{"compound": "amorphous In-Zn-O with In:Zn = 1:3", "system": "O atom (of a hydroxyl; neighbours Zn at 2.04 Å (which has 4 O), Zn at 2.07 Å (4 O), In at 2.31 Å (6 O); H at 1.005 Å; 1.01 Å from the defect) at interstitial H (charge +1; as a hydroxyl; nearest metals Zn at 2.2 Å, Zn at 2.5 Å, In at 2.7 Å, In at 2.8 Å and Zn at 2.8 Å)", "method": "LAK ΔSCF on r²SCAN geometries", "remark": "a learned potential made the glass; without the cell's charged background, about 0.2 eV higher per unit of positive charge", "EB(O 1s) − ⟨EB(O 1s, defect-free film)⟩ [eV]": 1.56}